Computed values

At the PBEsol level, CsTiO6I (No. 149) ((0001) biaxial strain, ε∥ = -3%, ε⊥ = 0) shows a lowest optical phonon at the zone centre (negative if imaginary) of 60.41 cm⁻¹, a mean electronic relative permittivity of 3.658, a long-wavelength refractive index (mean over directions) of 1.913 and a birefringence (extraordinary less ordinary index) of -0.353.